First-principles data

Within DD-PBE0 on HSE06 geometries, B on Si's site next to In on Si's site in diamond cubic Si (space group Fd-3m) (charge -1, spin 1/2, about C3v symmetry, nucleus: Si with 4 Si at 2.36 to 2.39 Å, 3.54 Å from the atom with the most spin, mean of 3 alike) is found to have a Voronoi spin population of the atom of 0.044 electrons.